{"compound": "an adatom of In on free-standing monolayer 1T-ZrS2", "method": "r2SCAN+rVV10", "remark": "depends on the cell's size; not checked against measurements", "binding energy of the free neutral atom to the sheet (positive if bound) [eV]": 2.52}
{"compound": "Si adatom on free-standing monolayer black phosphorus", "method": "rev-vdW-DF2", "remark": "not checked against measurements", "binding energy of the free neutral atom to the sheet (positive if bound) [eV]": 2.98}